r2SCAN shifted to the HSE06 gap predicts that RbEu(SO4)2 (C2/c, #15) has a static index of refraction (electronic only) of 1.66, a high-frequency relative permittivity of 2.77, an index of refraction n for 589 nm light of 1.71, a long-wavelength birefringence of 0.074, a refractive-index anisotropy at 589 nm of 0.100 and an Abbe's number of 12.

DFT-r2SCAN predicts that Ti2VIr2CuAl2 (P-4m2, #115) has an Im ε_inter at ħω = 3 eV of 21 and an Im ε_inter at ħω = 5 eV of 13.

DFT-r2SCAN gives LaNi4Al6 (P-6m2) an electric field gradient Vzz at La of -9.36 ×10²¹ V/m², an asymmetry parameter η of the La EFG tensor of 0.00, an unsigned quadrupole coupling constant (QCC) of La of 46.6 MHz and a highest-frequency La NQR line of 9.99 MHz.

DFT-r2SCAN predicts that monoclinic NiP2 has a stiffness coefficient c46 of -40.0 GPa.

r2SCAN shifted to the HSE06 gap predicts that Cr(SH)S (Pnma) has a refractive index at 589 nm for light polarized along a of 3.37, a refractive index n along [010] at λ = 589 nm of 3.40 and a n (E ∥ c, λ = 589 nm) of 3.29.

r2SCAN+rVV10 predicts that BaCaNiZn (R3m, #160) has a stiffness coefficient c11 of 51.6 GPa, a stiffness coefficient c12 of 28.3 GPa, a stiffness coefficient c13 of 12.8 GPa, a stiffness coefficient c33 of 31.9 GPa, a stiffness coefficient c44 of 5.8 GPa and a stiffness coefficient c14 of 2.5 GPa.

DFT-r2SCAN predicts that CrPt2Sn4 (R-3m) has an Im ε_inter at ħω = 3 eV of 14 and an Im ε_inter at ħω = 5 eV of 7.8.

DFT-r2SCAN gives HgPdP2O7 (C2/c, #15) a stiffness coefficient c44 of 62.2 GPa, a stiffness coefficient c55 of 42.0 GPa, a stiffness coefficient c66 of 14.1 GPa, a stiffness coefficient c15 of 17.3 GPa, a stiffness coefficient c25 of 23.1 GPa and a stiffness coefficient c35 of 37.7 GPa.

DFT-r2SCAN predicts that MnCu5Au6 (P2/m) has a net magnetic moment μ of 0.00 μB/atom.

r2SCAN+U+rVV10 gives MoBrCl3 (P-1, #2) an average spin moment per Mo atom including induced moments of 2 Bohr magnetons.

DFT-HSE06 gives NiMn2Se5 (Cmcm, #63) a calculated bandgap energy of 0.00 eV.

r2SCAN+rVV10 gives Ba6Pt2Cu (C2/m, #12) a shear modulus of 6.1 GPa, a modulus of elasticity in tension of 15.8 GPa, a Poisson ratio (ν) of 0.30, a density ρ of 5.25 g/cm³, a bulk modulus (K) of 12.1 GPa and a universal anisotropy of 1.2.